[r²SCAN] cubic EuGeF6 (space group Fm-3m): C11 = 151 GPa, C12 = 10.5 GPa, C44 = 6.4 GPa
[r²SCAN+U+rVV10] triclinic TiCl3 (space group P-1): C11 = 51.0 GPa, C12 = 16.9 GPa, C13 = 4.4 GPa, C22 = 46.5 GPa, C23 = 5.8 GPa, C33 = 25.6 GPa
[r²SCAN+rVV10] cubic Ag3TaTe4 (space group P-43m): C11 = 42.3 GPa, C12 = 12.5 GPa, C44 = 8.3 GPa
[r²SCAN] tetragonal Ba5Mg4In (space group P4/mmm): C11 = 25.9 GPa, C12 = 14.2 GPa, C13 = 14.3 GPa, C33 = 24.4 GPa, C44 = 18.8 GPa, C66 = 18.5 GPa